Q: What does DFT-HSE06 give for S on O's site in K3(SeO4)F [I4/mcm]?
A: The transition level above valence band (+2/0) is 1.22 eV and the transition level below conduction band (+2/0) is 4.99 eV.